First-principles data

Task: estimate the r²SCAN result for Mg$_{5}$Pt$_{6}$Sn in Cmmm, No. 65.
Answer: modulus of rigidity 69.4 GPa, elastic modulus (E) 179 GPa, Poisson ratio 0.29, density 12.3 g/cm3, bulk modulus B 144 GPa and elastic anisotropy (universal index) 0.40

Task: estimate the r²SCAN result for La$_{5}$ZnGa$_{2}$ in I4/mcm, No. 140.
Answer: modulus of rigidity 15.0 GPa, elastic modulus (E) 39.8 GPa, Poisson ratio 0.33, density 6.23 g/cm3, bulk modulus B 37.6 GPa and elastic anisotropy (universal index) 0.91

Q: What does r²SCAN give for Zr4In2CP in P-3m1?
A: The modulus of rigidity is 70.4 GPa, the elastic modulus (E) is 175 GPa, the Poisson ratio is 0.24, the density is 6.66 g/cm3, the bulk modulus B is 114 GPa and the elastic anisotropy (universal index) is 0.07.

Q: What does r²SCAN give for CaAuInGa in Amm2, No. 38?
A: The modulus of rigidity is 37.9 GPa, the elastic modulus (E) is 95.9 GPa, the Poisson ratio is 0.26, the density is 8.10 g/cm3, the bulk modulus B is 67.3 GPa and the elastic anisotropy (universal index) is 0.45.

Q: What does r²SCAN give for Ca$_{3}$ScAu$_{4}$ in P4/mmm, No. 123?
A: The modulus of rigidity is 24.7 GPa, the elastic modulus (E) is 65.9 GPa, the Poisson ratio is 0.33, the density is 8.86 g/cm3, the bulk modulus B is 66.2 GPa and the elastic anisotropy (universal index) is 0.15.

Task: estimate the r²SCAN result for CaNiIrSi$_{2}$ in I$\bar{4}$m2, No. 119.
Answer: modulus of rigidity 73.7 GPa, elastic modulus (E) 185 GPa, Poisson ratio 0.26, density 7.23 g/cm3, bulk modulus B 127 GPa and elastic anisotropy (universal index) 0.17

Q: What does r²SCAN+rVV10 give for Ba$_{2}$SrB$_{2}$S$_{6}$ in C2/m, No. 12?
A: The modulus of rigidity is 16.4 GPa, the elastic modulus (E) is 43.7 GPa, the Poisson ratio is 0.33, the density is 3.50 g/cm3, the bulk modulus B is 41.9 GPa and the elastic anisotropy (universal index) is 3.7.

Q: What does r²SCAN+rVV10 give for Y$_{6}$Sn$_{2}$BiTe$_{3}$ in C2/m, No. 12?
A: The modulus of rigidity is 37.5 GPa, the elastic modulus (E) is 93.1 GPa, the Poisson ratio is 0.24, the density is 6.30 g/cm3, the bulk modulus B is 60.4 GPa and the elastic anisotropy (universal index) is 1.0.

Q: What does r²SCAN give for Sr$_{2}$PdSn in Amm2, No. 38?
A: The modulus of rigidity is 11.7 GPa, the elastic modulus (E) is 31.6 GPa, the Poisson ratio is 0.35, the density is 5.16 g/cm3, the bulk modulus B is 34.8 GPa and the elastic anisotropy (universal index) is 1.0.

Task: estimate the r²SCAN+U result for FeZrF$_{6}$ in P$\bar{1}$, No. 2.
Answer: modulus of rigidity 13.9 GPa, elastic modulus (E) 26.8 GPa, Poisson ratio -0.03, density 3.49 g/cm3, bulk modulus B 4.8 GPa and elastic anisotropy (universal index) 9.2

Q: What does r²SCAN+rVV10 give for La$_{6}$P$_{3}$SeS$_{2}$ in C2/m, No. 12?
A: The modulus of rigidity is 45.9 GPa, the elastic modulus (E) is 116 GPa, the Poisson ratio is 0.26, the density is 5.49 g/cm3, the bulk modulus B is 80.2 GPa and the elastic anisotropy (universal index) is 1.3.

Task: estimate the r²SCAN result for NaAl(SeO$_{4}$)$_{2}$ in C2/m, No. 12.
Answer: modulus of rigidity 35.4 GPa, elastic modulus (E) 84.7 GPa, Poisson ratio 0.20, density 3.68 g/cm3, bulk modulus B 34.8 GPa and elastic anisotropy (universal index) 2.2

Task: estimate the r²SCAN result for LaFe2Al8 in Pbam.
Answer: modulus of rigidity 76.4 GPa, elastic modulus (E) 181 GPa, Poisson ratio 0.19, density 4.24 g/cm3, bulk modulus B 96.5 GPa and elastic anisotropy (universal index) 0.08

Q: What does r²SCAN give for Ca2Os2O7 in C2?
A: The modulus of rigidity is 87.7 GPa, the elastic modulus (E) is 224 GPa, the Poisson ratio is 0.28, the density is 7.03 g/cm3, the bulk modulus B is 165 GPa and the elastic anisotropy (universal index) is 0.23.

Task: estimate the r²SCAN result for HfZrNbAu in P4mm, No. 99.
Answer: modulus of rigidity 36.5 GPa, elastic modulus (E) 101 GPa, Poisson ratio 0.38, density 11.8 g/cm3, bulk modulus B 137 GPa and elastic anisotropy (universal index) 2.6

Task: estimate the r²SCAN+rVV10 result for Sr3BiSe4 in I4/mmm.
Answer: modulus of rigidity 24.1 GPa, elastic modulus (E) 62.4 GPa, Poisson ratio 0.29, density 5.45 g/cm3, bulk modulus B 50.3 GPa and elastic anisotropy (universal index) 2.3

Q: What does r²SCAN give for Sc3Al3C2O5 in P63/mmc?
A: The modulus of rigidity is 124 GPa, the elastic modulus (E) is 306 GPa, the Poisson ratio is 0.24, the density is 3.68 g/cm3, the bulk modulus B is 195 GPa and the elastic anisotropy (universal index) is 0.04.

Q: What does r²SCAN give for HfPtCuAl in F$\bar{4}$3m, No. 216?
A: The modulus of rigidity is 34.7 GPa, the elastic modulus (E) is 97.8 GPa, the Poisson ratio is 0.41, the density is 12.3 g/cm3, the bulk modulus B is 176 GPa and the elastic anisotropy (universal index) is 1.4.

Task: estimate the r²SCAN result for Zr$_{2}$FeCo in Fm$\bar{3}$m, No. 225.
Answer: modulus of rigidity 64.9 GPa, elastic modulus (E) 167 GPa, Poisson ratio 0.29, density 7.53 g/cm3, bulk modulus B 132 GPa and elastic anisotropy (universal index) 0.25

Q: What does r²SCAN give for PbTbCuSe$_{3}$ in Pnma, No. 62?
A: The modulus of rigidity is 25.7 GPa, the elastic modulus (E) is 66.1 GPa, the Poisson ratio is 0.29, the density is 7.55 g/cm3, the bulk modulus B is 51.6 GPa and the elastic anisotropy (universal index) is 0.56.
In experiments on PbTbCuSe3 (orthorhombic), the density is 7.651 g/cm³ (calculated from X-ray cell).

Task: estimate the r²SCAN result for Rb$_{2}$Ag$_{4}$S$_{3}$ in C2/m, No. 12.
Answer: modulus of rigidity 13.6 GPa, elastic modulus (E) 36.3 GPa, Poisson ratio 0.33, density 5.30 g/cm3, bulk modulus B 36.1 GPa and elastic anisotropy (universal index) 0.44

Q: What does r²SCAN give for H7 Mg3 Mn1 in P6<sub>3</sub>/mmc?
A: The modulus of rigidity is 54.4 GPa, the elastic modulus (E) is 129 GPa, the Poisson ratio is 0.19, the density is 2.35 g/cm3, the bulk modulus B is 67.8 GPa and the elastic anisotropy (universal index) is 0.12.
When H7 Mg3 Mn1 (P63/mmc) is measured, the density is 2.3 g/cm³.

Task: estimate the r²SCAN result for Mg$_{5}$ZnIn$_{2}$ in I4/mmm, No. 139.
Answer: modulus of rigidity 20.2 GPa, elastic modulus (E) 53.0 GPa, Poisson ratio 0.31, density 4.04 g/cm3, bulk modulus B 46.2 GPa and elastic anisotropy (universal index) 0.07

Q: What does r²SCAN give for TaPd2Cu in Pmmn?
A: The modulus of rigidity is 73.6 GPa, the elastic modulus (E) is 198 GPa, the Poisson ratio is 0.35, the density is 13.1 g/cm3, the bulk modulus B is 215 GPa and the elastic anisotropy (universal index) is 0.59.